First-principles data

4H-SiC in P63mc, B on Si's site next to Ga on Si's site, 4H polytype, charge -1, spin 1/2, on the hexagonal site of Si and the hexagonal site of Si, about C1 symmetry, nucleus: C with 1 B at 1.82 Å and 3 Si at 1.88 to 1.89 Å, 2.72 Å from the atom with the most spin; HSE06; ¹³C isotropic hyperfine parameter a_iso: 43.9 MHz; b(¹³C) (where A∥ = a + 2b): 11.5 MHz; atomic spin population (Voronoi partitioning): 0.112 electrons; PAW-sphere s spin population of the atom: 0.008 electrons; p-projected spin magnetization within the atom's PAW sphere: 0.065 electrons
C in Fd-3m, Al on C's site next to N on C's site, charge -1, spin 1/2, about Cs symmetry, nucleus: C with 4 C at 1.53 to 1.55 Å, 2.36 Å from the atom with the most spin; DD-PBE0 on HSE06 geometries; ¹³C isotropic hyperfine parameter a_iso: 20.1 MHz; b(¹³C) (where A∥ = a + 2b): 1.51 MHz; atomic spin population (Voronoi partitioning): 0.016 electrons